| formula | system | method | remark | result |
|---|---|---|---|---|
| platinum (111) substrate carrying an adsorbed layer of atomic chlorine | slab cell with a surface area of 1.29 nm² | harmonic free energies on rev-vdW-DF2 | rough, and ignores reactions | steady coverage at thermodynamic equilibrium under 10 Pa Cl2 at 200 °C 7.8 per nm²; steady coverage at thermodynamic equilibrium under 10 Pa Cl2 at 300 °C 7.8 per nm²; steady coverage at thermodynamic equilibrium under 10 Pa Cl2 at 400 °C 7.8 per nm² |
| an adlayer of NH3 on Al-terminated θ-CuAl2(001) | 1.46 nm² cell | harmonic free energies on rev-vdW-DF2 | not checked against measurements; rough, and ignores reactions | steady coverage at thermodynamic equilibrium under 10 Pa NH3 at 200 °C 0.0 per nm²; steady coverage at thermodynamic equilibrium under 10 Pa NH3 at 300 °C 0.0 per nm²; steady coverage at thermodynamic equilibrium under 10 Pa NH3 at 400 °C 0.0 per nm² |
| Mo/Si-terminated tetragonal MoSi2(110) surface with an adsorbed NH3 layer | slab cell with a surface area of 1.25 nm² | harmonic free energies on r2SCAN+rVV10//rev-vdW-DF2 | not checked against measurements; rough, and ignores reactions | steady coverage at thermodynamic equilibrium under 10 Pa NH3 at 200 °C 0.8 per nm²; steady coverage at thermodynamic equilibrium under 10 Pa NH3 at 300 °C 0.0 per nm²; steady coverage at thermodynamic equilibrium under 10 Pa NH3 at 400 °C 0.0 per nm² |
| adsorbed layer of I atoms on Hf/N-terminated HfN(100) | slab cell with a surface area of 1.03 nm² | harmonic free energies on RPBE//rev-vdW-DF2 | not checked against measurements; rough, and ignores reactions | steady coverage at thermodynamic equilibrium under 10 Pa I2 at 200 °C 5.8 per nm²; steady coverage at thermodynamic equilibrium under 10 Pa I2 at 300 °C 4.9 per nm²; steady coverage at thermodynamic equilibrium under 10 Pa I2 at 400 °C 4.9 per nm² |
| layer of adsorbed PF3 on aluminum-terminated NiAl (100) | slab cell with a surface area of 1.0 nm² | harmonic free energies on RPBE//rev-vdW-DF2 | not checked against measurements; rough, and ignores reactions | steady coverage at thermodynamic equilibrium under 10 Pa PF3 at 300 °C 1.0 per nm²; steady coverage at thermodynamic equilibrium under 10 Pa PF3 at 400 °C 0.0 per nm² |
| layer of adsorbed NH3 on Si/Ti-terminated C54-phase TiSi2(131) (lattice parameters a < b < c) | slab cell with a surface area of 1.11 nm² | harmonic free energies on RPBE//rev-vdW-DF2 | not checked against measurements; rough, and ignores reactions | steady coverage at thermodynamic equilibrium under 10 Pa NH3 at 200 °C 0.0 per nm²; steady coverage at thermodynamic equilibrium under 10 Pa NH3 at 300 °C 0.0 per nm²; steady coverage at thermodynamic equilibrium under 10 Pa NH3 at 400 °C 0.0 per nm² |
| surface-bound PF3 on the Ni-terminated (100) plane of delta-phase Ni2Si (unit-cell axes b < a < c) | slab cell with a surface area of 1.05 nm² | harmonic free energies on optB88-vdW//rev-vdW-DF2 | not checked against measurements; rough, and ignores reactions | steady coverage at thermodynamic equilibrium under 10 Pa PF3 at 200 °C 3.8 per nm²; steady coverage at thermodynamic equilibrium under 10 Pa PF3 at 300 °C 3.8 per nm²; steady coverage at thermodynamic equilibrium under 10 Pa PF3 at 400 °C 0.0 per nm² |
| nickel (111) substrate carrying an adsorbed layer of atomic oxygen | slab cell with a surface area of 0.85 nm² | harmonic free energies on rev-vdW-DF2 | not checked against measurements; rough, and ignores reactions | steady coverage at thermodynamic equilibrium under 10 Pa O2 at 400 °C 9.4 per nm² |
| atomic H adlayer on the Ni/Si-terminated NiSi(010) surface (b < a < c) | slab cell with a surface area of 1.16 nm² | harmonic free energies on optB88-vdW//rev-vdW-DF2 | not checked against measurements; rough, and ignores reactions | steady coverage at thermodynamic equilibrium under 10 Pa H2 at 200 °C 0.0 per nm²; steady coverage at thermodynamic equilibrium under 10 Pa H2 at 300 °C 0.0 per nm²; steady coverage at thermodynamic equilibrium under 10 Pa H2 at 400 °C 0.0 per nm² |
| adsorbed layer of N atoms on Co/Si-terminated CoSi2(110) | slab cell with a surface area of 1.21 nm² | harmonic free energies on optB88-vdW//rev-vdW-DF2 | not checked against measurements; rough, and ignores reactions | steady coverage at thermodynamic equilibrium under 10 Pa N2 at 300 °C 0.0 per nm²; steady coverage at thermodynamic equilibrium under 10 Pa N2 at 400 °C 0.0 per nm² |
| layer of adsorbed PF3 on silicon-terminated NiSi2 (111) | slab cell with a surface area of 1.15 nm² | harmonic free energies on r2SCAN+rVV10//rev-vdW-DF2 | not checked against measurements; rough, and ignores reactions | steady coverage at thermodynamic equilibrium under 10 Pa PF3 at 200 °C 0.0 per nm²; steady coverage at thermodynamic equilibrium under 10 Pa PF3 at 300 °C 0.0 per nm²; steady coverage at thermodynamic equilibrium under 10 Pa PF3 at 400 °C 0.0 per nm² |
| layer of adsorbed NO on silicon-terminated Mo5Si3 (110) | slab cell with a surface area of 1.01 nm² | harmonic free energies on r2SCAN+rVV10//rev-vdW-DF2 | not checked against measurements; rough, and ignores reactions; a lower bound, as no denser layer was counted | steady coverage at thermodynamic equilibrium under 10 Pa NO at 200 °C 10.9 per nm²; steady coverage at thermodynamic equilibrium under 10 Pa NO at 300 °C 9.9 per nm² |
| an adlayer of atomic N on Sc/Si-terminated ScSi(010) (axes c < a < b) | 1.16 nm² cell | harmonic free energies on r2SCAN+rVV10//rev-vdW-DF2 | not checked against measurements; rough, and ignores reactions; a lower bound, as no denser layer was counted | steady coverage at thermodynamic equilibrium under 10 Pa N2 at 200 °C 15.5 per nm²; steady coverage at thermodynamic equilibrium under 10 Pa N2 at 300 °C 15.5 per nm²; steady coverage at thermodynamic equilibrium under 10 Pa N2 at 400 °C 15.5 per nm² |
| adlayer of atomic N on Al-terminated D023-ZrAl3(110) | slab cell with a surface area of 1.47 nm² | harmonic free energies on RPBE//rev-vdW-DF2 | not checked against measurements; rough, and ignores reactions; a lower bound, as no denser layer was counted | steady coverage at thermodynamic equilibrium under 10 Pa N2 at 200 °C 10.2 per nm²; steady coverage at thermodynamic equilibrium under 10 Pa N2 at 300 °C 10.2 per nm² |
| adsorbed layer of Cl atoms on Al/Ru-terminated RuAl(110) | slab cell with a surface area of 1.01 nm² | harmonic free energies on RPBE//rev-vdW-DF2 | not checked against measurements; rough, and ignores reactions | steady coverage at thermodynamic equilibrium under 10 Pa Cl2 at 200 °C 7.9 per nm²; steady coverage at thermodynamic equilibrium under 10 Pa Cl2 at 300 °C 7.9 per nm²; steady coverage at thermodynamic equilibrium under 10 Pa Cl2 at 400 °C 7.9 per nm² |
| an adlayer of atomic Cl on Si-terminated HfSi(210) (axes b < c < a) | 1.07 nm² cell | harmonic free energies on rev-vdW-DF2 | not checked against measurements; rough, and ignores reactions; a lower bound, as no denser layer was counted | steady coverage at thermodynamic equilibrium under 10 Pa Cl2 at 200 °C 9.4 per nm²; steady coverage at thermodynamic equilibrium under 10 Pa Cl2 at 300 °C 9.4 per nm²; steady coverage at thermodynamic equilibrium under 10 Pa Cl2 at 400 °C 9.4 per nm² |
| an adlayer of atomic H on Cu(111) | 0.9 nm² cell | harmonic free energies on optB88-vdW//rev-vdW-DF2 | rough, and ignores reactions | steady coverage at thermodynamic equilibrium under 10 Pa H2 at 200 °C 0.0 per nm²; steady coverage at thermodynamic equilibrium under 10 Pa H2 at 300 °C 0.0 per nm²; steady coverage at thermodynamic equilibrium under 10 Pa H2 at 400 °C 0.0 per nm² |
| an adlayer of atomic Cl on Si-terminated ZrSi2(021) (axes c < a < b) | 0.92 nm² cell | harmonic free energies on rev-vdW-DF2 | not checked against measurements; rough, and ignores reactions; a lower bound, as no denser layer was counted | steady coverage at thermodynamic equilibrium under 10 Pa Cl2 at 200 °C 10.9 per nm²; steady coverage at thermodynamic equilibrium under 10 Pa Cl2 at 300 °C 10.9 per nm²; steady coverage at thermodynamic equilibrium under 10 Pa Cl2 at 400 °C 10.9 per nm² |
| NH3 on Ru(10-15) | slab cell with a surface area of 1.35 nm² | harmonic free energies on r2SCAN+rVV10//rev-vdW-DF2 | rough, and ignores reactions | steady coverage at thermodynamic equilibrium under 10 Pa NH3 at 200 °C 3.0 per nm²; steady coverage at thermodynamic equilibrium under 10 Pa NH3 at 300 °C 0.7 per nm²; steady coverage at thermodynamic equilibrium under 10 Pa NH3 at 400 °C 0.0 per nm² |
| NH3/PtSi(011), Si-terminated (axes b < a < c) | slab cell with a surface area of 1.58 nm² | harmonic free energies on r2SCAN+rVV10//rev-vdW-DF2 | not checked against measurements; rough, and ignores reactions | steady coverage at thermodynamic equilibrium under 10 Pa NH3 at 200 °C 0.6 per nm²; steady coverage at thermodynamic equilibrium under 10 Pa NH3 at 300 °C 0.6 per nm²; steady coverage at thermodynamic equilibrium under 10 Pa NH3 at 400 °C 0.0 per nm² |
| adlayer of NH3 on the Si termination of MnP-type RhSi(011) in the b < a < c setting | slab cell with a surface area of 1.58 nm² | harmonic free energies on RPBE//rev-vdW-DF2 | not checked against measurements; rough, and ignores reactions | steady coverage at thermodynamic equilibrium under 10 Pa NH3 at 200 °C 0.0 per nm²; steady coverage at thermodynamic equilibrium under 10 Pa NH3 at 300 °C 0.0 per nm²; steady coverage at thermodynamic equilibrium under 10 Pa NH3 at 400 °C 0.0 per nm² |
| NH3/Ti5Si3(0001), Si/Ti-terminated surface | slab cell with a surface area of 1.44 nm² | harmonic free energies on RPBE//rev-vdW-DF2 | not checked against measurements; rough, and ignores reactions | steady coverage at thermodynamic equilibrium under 10 Pa NH3 at 200 °C 0.0 per nm²; steady coverage at thermodynamic equilibrium under 10 Pa NH3 at 300 °C 0.0 per nm²; steady coverage at thermodynamic equilibrium under 10 Pa NH3 at 400 °C 0.0 per nm² |
| an adlayer of NH3 on Co/Si-terminated CoSi(100) | 1.17 nm² cell | harmonic free energies on r2SCAN+rVV10//rev-vdW-DF2 | not checked against measurements; rough, and ignores reactions | steady coverage at thermodynamic equilibrium under 10 Pa NH3 at 200 °C 0.9 per nm²; steady coverage at thermodynamic equilibrium under 10 Pa NH3 at 300 °C 0.0 per nm²; steady coverage at thermodynamic equilibrium under 10 Pa NH3 at 400 °C 0.0 per nm² |